First-principles data

nordenskiöldine (CaSn(BO3)2) by r2SCAN with HSE06 band edges (remark: only lower bounds) => p-type doping limit above the VBM 1.26 eV, n-type Fermi-level limit below the conduction band edge 0.83 eV